According to RPBE, a B adatom on Ni(111) has a nearest-neighbor Ni distance at the lowest-energy site of 1.87 Å, an adsorption height at the most stable site, measured from the clean surface's topmost atom of 1.13 Å, a Bader charge in the ground-state adsorption site of 0.03 e, a size of the adatom's Hirshfeld spin moment at its lowest-energy binding site of 0.03 μ_B and an energy cost of moving from the fcc to the hcp hollow of -0.089 eV.